ferroelectric orthorhombic hafnium oxide, complex of a nitrogen atom occupying an oxygen lattice site and a scandium atom occupying a hafnium lattice site, in its lowest form at each charge by r2SCAN (remark: the supercell may bias an open shell's anisotropy; not checked against measurements) -> ∂E^f/∂ε_biax, (001) plane, tensile ε > 0, q = +3, EF = VBM -138 meV/%, ∂E_form/∂ε for [100] uniaxial loading with free lateral relaxation, tensile strain positive, charge +3, Fermi energy at the VBM -63 meV/%
cassiterite (tin dioxide), cobalt atom occupying a tin lattice site, in its lowest form at each charge by DD-r2SCAN (remark: not checked against measurements) -> relaxation volume ΔV_rel of the -1 charge state, Fermi energy at the valence band edge -3.7 Å³, relaxation volume in charge state -1 with the Fermi level at the conduction band minimum -12.3 Å³
aqueous cleavage of the Si-P bond of SiF3-PH2 (a cluster model of phosphorus-doped silicon) by F⁻, 3 further explicit waters, etchant at 1 mol/L, associative path by DLPNO-CCSD(T)/CBS//B3LYP-D4 plus ωB97M-V/SMD solvation (remark: this method missed its lab check) -> Gibbs energy of activation at 25 °C taken as the largest increase from the reactants or any preceding minimum 72.7 kJ/mol, log10 of the reaction rate per bond in 1/s from the Eyring equation at 25 °C with 1 M etchant 0.1
clean platinum (111) surface, ordered monolayer of the alkyne C20H38 (R-C≡CH → RCC* + ½ H2, R = octadecyl) by r2SCAN+rVV10 on rev-vdW-DF2 geometries (remark: this kind of calculation missed its lab check; at one density or more, includes a rearrangement of the surface) -> most stable coverage by energy per molecule (among 3.75, 4.28 and 5) 3.75 molecules/nm²